Formula, Symmetry, Case, Method, Result
GeSi₂O₆, "C2, monoclinic", "point defect Al_Si, 25% Al", PBE0, calculated widest band gap in the vicinity of the Fermi level 4.958 eV; calculated E_LUMO − E_HOMO 0.000 eV; total spin magnetic moment of the cell 1 Bohr magnetons; maximum local spin moment 0.249 Bohr magnetons
SnZnP₂, "P4̄m2, tetragonal", "point defect P_Zn×, 32-atom cell", DFT-PBE, average displacement of first-nearest-neighbor atoms away from the defect site 0.029 Å; maximum host-atom displacement 0.041 Å